At the PBEsol level, MgBaB2O5 (C2, #5) (under biaxial strain of +0.5% in the (100) plane) shows a strain energy of 0.210 meV/atom and an average in-plane normal stress (+ tensile, − compressive) of 0.517 GPa. According to Stillinger-Weber (force field), Zn6S2TeSe3 (P1, #1) (-1.5% strain applied along the [001] axis) has a strain energy of 1.538 meV/atom and a uniaxial stress (tension positive) of -1.421 GPa. At the r2SCAN level, Al5As2Sb3 (I-4m2, #119) (under biaxial strain of +1% in the (001) plane) shows a strain energy of 1.615 meV/atom and an average in-plane normal stress (+ tensile, − compressive) of 0.957 GPa. At the r2SCAN level, Sc2ZnGeN4 (I-4) (+2.4% biaxial strain in the (110) plane, other dimensions held) shows a strain energy of 16.01 meV/atom and an average in-plane normal stress (+ tensile, − compressive) of 7.941 GPa. At the PBEsol level, AuAg3TeSe (R3, #146) (under biaxial strain of -0.8% in the (0001) plane) shows a strain energy of 0.876 meV/atom and an average in-plane normal stress (+ tensile, − compressive) of -0.773 GPa. According to PBEsol, Ga2In2PSb3 (P3m1, #156) (-0.8% strain applied along the [0001] axis) has a strain energy of 0.537 meV/atom and a uniaxial stress (tension positive) of -0.744 GPa. According to r2SCAN+D3(BJ), Ga5InTe3Se3 (Cm, #8) (+2% strain applied along the [010] axis) has a strain energy of 2.371 meV/atom and a uniaxial stress (tension positive) of 1.303 GPa. At the BEEF-vdW level, CaS (P6_3/mmc, #194) (+1% strain applied along the [11-20] axis) shows a strain energy of 0.580 meV/atom and a uniaxial stress (tension positive) of 0.843 GPa. According to r2SCAN, InBiO3 (Pna2_1, #33) ((010) in-plane biaxial strain of +1.5%, no out-of-plane cell relaxation) has a strain energy of 4.665 meV/atom and an average in-plane normal stress (+ tensile, − compressive) of 3.378 GPa. According to r2SCAN, orthorhombic SnCd2O4 (shear strain of +3.6% between the [001] and [010] directions) has a strain energy of 3.044 meV/atom and a tangential stress of 2.127 GPa. According to MACE-MPA-0 (machine-learned potential), CuRuHfSi2 (I-4m2, #119) (under biaxial strain of +2.25% in the (001) plane) has a strain energy of 9.188 meV/atom and an average in-plane normal stress (+ tensile, − compressive) of 4.191 GPa. According to PBEsol, ferroelectric NbLiO3 (under biaxial strain of -2% in the (0001) plane) has a strain energy of 6.006 meV/atom and an average in-plane normal stress (+ tensile, − compressive) of -4.744 GPa. According to PET-OMAD-S (machine-learned potential), IrCrTa2 (P4/mmm, #123) (under biaxial strain of -2.4% in the (001) plane) has a strain energy of 13.19 meV/atom and an average in-plane normal stress (+ tensile, − compressive) of -4.646 GPa. According to PBEsol, In4GaPAs4 (Imm2) (-2.4% uniaxial strain along [010]) has a strain energy of 3.892 meV/atom and a uniaxial stress (tension positive) of -1.998 GPa. According to AM05, Lu2SrS2H4 (I4/mmm, #139) (-0.5% strain applied along the [100] axis) has a strain energy of 0.163 meV/atom and a uniaxial stress (tension positive) of -0.734 GPa. According to PBEsol, PbHfO3 (R3m) (-0.75% biaxial strain in the (0001) plane) has a strain energy of 1.511 meV/atom and an average in-plane normal stress (+ tensile, − compressive) of -2.174 GPa. At the PET-OMAD-S (machine-learned potential) level, Zn2Ag4Si2Se3S5 (P1, #1) (+1.5% strain applied along the [100] axis) shows a strain energy of 1.260 meV/atom and a uniaxial stress (tension positive) of 1.262 GPa. At the MACE-MPA-0 (machine-learned potential) level, NiNb5 (Cmmm, #65) (under biaxial strain of -2% in the (001) plane) shows a strain energy of 9.665 meV/atom and an average in-plane normal stress (+ tensile, − compressive) of -4.531 GPa. At the PBEsol level, CuF3 (P6_322, #182) ((10-10) in-plane biaxial strain of -3%, no out-of-plane cell relaxation) shows a strain energy of 13.16 meV/atom and an average in-plane normal stress (+ tensile, − compressive) of -7.022 GPa. According to PET-MAD-S 1.6 (machine-learned potential), AlLa3O (Pm-3m, #221) (shear strain of +3.38% between the [110] and [001] directions) has a strain energy of 3.650 meV/atom and a tangential stress of 1.348 GPa. According to SevenNet-0 (machine-learned potential), LiLaSTe (R-3m, #166) (under biaxial strain of +1.5% in the (10-10) plane) has a strain energy of 2.208 meV/atom and an average in-plane normal stress (+ tensile, − compressive) of 0.837 GPa. At the PET-OMat-S (machine-learned potential) level, ZnCdMg4O6 (P-3m1, #164) (-1.6% strain applied along the [0001] axis) shows a strain energy of 2.083 meV/atom and a uniaxial stress (tension positive) of -4.040 GPa. According to PBEsol, In2ScYN4 (P2/m, #10) (under biaxial strain of -1.2% in the (001) plane) has a strain energy of 4.857 meV/atom and an average in-plane normal stress (+ tensile, − compressive) of -4.968 GPa. At the r2SCAN level, Ag2GeS3 (Cc) (+0.5% biaxial strain in the (010) plane) shows a strain energy of 0.256 meV/atom and an average in-plane normal stress (+ tensile, − compressive) of 0.372 GPa.